a-In-Ga-O (cation ratio In:Ga = 1:2), O vacancy holding one H (charge 0; as H on metal; the missing O was bonded to 1 In and 3 Ga; nearest metals Ga at 1.4 Å, Ga at 2.2 Å, In at 2.3 Å, Ga at 2.7 Å and Ga at 3.3 Å) by r2SCAN (remark: not checked against measurements; a learned potential made the glass; it may ionize in a larger cell; this form is never the stable one in HSE06) → rms EPR linewidth ΔB_rms (whole pattern, In, Ga and H hyperfine structure) 578.8 mT, residual In, Ga and H hyperfine-induced ESR width without the dominant nucleus (SD of the full spectrum about its centre) 37.3 mT, spin participation number divided by the number of atoms in the cell (N ≈ 180) 0.036
SiMe3(NMe2) adsorbed on β-Si3N4(0001) with 6.0 Si-H and 6.0 NH per nm², coverage 0.67 per nm², intact by rev-vdW-DF2//r2SCAN+rVV10 (remark: not checked against measurements) → adsorption energy (negative if bound) -0.53 eV